Calculated properties

Q: What does r2SCAN+rVV10 give for tetragonal Mg₁₄SnSe₁₆ [I4/mmm, No. 139]?
A: The computed bandgap energy is 1.01 eV.